[r²SCAN] cubic TiVMoPt in F4̄3m, cubic, (110) slab, 8.7 Å thick film: mean distance to the nearest neighbour = 2.589 Å, distance between the film's outermost nuclei = 6.666 Å, shortest distance between two atoms = 2.516 Å
[r²SCAN] orthorhombic Y₃GaSe₂ in Immm, orthorhombic, (010) slab, 14.4 Å thick film: mean distance to the nearest neighbour = 2.859 Å, distance between the film's outermost nuclei = 11.92 Å, shortest distance between two atoms = 2.746 Å
[r²SCAN] Ti2Pt2InBi in I-42d, (110) surface, 6.6 Å film: mean distance to the nearest neighbour = 2.630 Å, distance between the film's outermost nuclei = 5.050 Å, shortest distance between two atoms = 2.531 Å
[PBEsol] CeAl, (110) thin film, about 9 Å thick, with lanthanum in place of the outermost cerium: mean distance to the nearest neighbour = 2.836 Å, height between the outermost atoms = 7.460 Å, distance from a replaced site to the nearest atom of the rest of the film = 3.037 Å
[r²SCAN] tetragonal BaLa₃ in P4/mmm, tetragonal, (110) slab, 7.9 Å thick film: mean distance to the nearest neighbour = 3.587 Å, distance between the film's outermost nuclei = 6.620 Å, shortest distance between two atoms = 3.372 Å
[PBEsol] tetragonal UCuAs₂ in P4/nmm, tetragonal, (100) slab, 5.9 Å thick film: mean distance to the nearest neighbour = 2.597 Å, distance between the film's outermost nuclei = 3.947 Å, shortest distance between two atoms = 2.387 Å
[r²SCAN] orthorhombic Sc₂Pt₄AlGe in Amm2, orthorhombic, (010) slab, 7.0 Å thick film: mean distance to the nearest neighbour = 2.544 Å, distance between the film's outermost nuclei = 5.741 Å, shortest distance between two atoms = 2.424 Å
[r²SCAN] tetragonal TiCoPtGa in I4̄m2, tetragonal, (100) slab, 3.9 Å thick film: mean distance to the nearest neighbour = 2.470 Å, distance between the film's outermost nuclei = 2.520 Å, shortest distance between two atoms = 2.393 Å
[PBEsol] rhombohedral CrTi₂ZrN₄ in R3m, rhombohedral, (112̄0) slab, 4.6 Å thick film: mean distance to the nearest neighbour = 1.986 Å, distance between the film's outermost nuclei = 3.164 Å, shortest distance between two atoms = 1.807 Å
[HSE06] double perovskite Ca₂MgWO₆, (010) slab, 8.3 Å thick film: mean distance to the nearest neighbour = 1.946 Å, distance between the film's outermost nuclei = 7.548 Å, shortest distance between two atoms = 1.792 Å
[r²SCAN] tetragonal Au₃AgCu₂ in P4/mmm, tetragonal, (110) slab, 8.0 Å thick film: mean distance to the nearest neighbour = 2.679 Å, distance between the film's outermost nuclei = 6.263 Å, shortest distance between two atoms = 2.624 Å
[HSE06] rhombohedral Cs₂K₂HgSb₂ in R3̄m, rhombohedral, (112̄0) slab, 6.1 Å thick film: mean distance to the nearest neighbour = 3.224 Å, distance between the film's outermost nuclei = 3.664 Å, shortest distance between two atoms = 2.685 Å
[r²SCAN] rhombohedral Co₂Pd₃ in R3̄m, rhombohedral, (101̄1) slab, 6.9 Å thick film: mean distance to the nearest neighbour = 2.464 Å, distance between the film's outermost nuclei = 6.569 Å, shortest distance between two atoms = 2.287 Å
[r²SCAN] Cu2SnS3 in Cmc21, (100) surface, 5.7 Å film: mean distance to the nearest neighbour = 2.251 Å, distance between the film's outermost nuclei = 4.152 Å, shortest distance between two atoms = 2.215 Å
[r²SCAN] monoclinic Au₃Sn₂Bi in P2₁/m, monoclinic, (100) slab, 14.4 Å thick film: mean distance to the nearest neighbour = 2.799 Å, distance between the film's outermost nuclei = 13.71 Å, shortest distance between two atoms = 2.723 Å
[r²SCAN] YPd3Au4 in I4/mmm, (100) surface, 10.2 Å film: mean distance to the nearest neighbour = 2.819 Å, distance between the film's outermost nuclei = 8.562 Å, shortest distance between two atoms = 2.771 Å